1. [Cu(C₆H₅O₇)(H₂O)]²⁻ in aqueous solution, roughly tetrahedral, singlet, ligand bound by 1 alcohol OH and 2 carboxyl O, protonated at coordinated alcohol O; ligand, in any protonation state: citrate: B3LYP-D4/C-PCM with no outer waters minimum Cu–O_carboxyl bond distance 2.052 angstrom, longest Cu–O(carboxyl) bond length 2.189 angstrom, bond length from Cu to the ligand's alcohol OH 2.269 Å, copper–water bond length 2.016 angstrom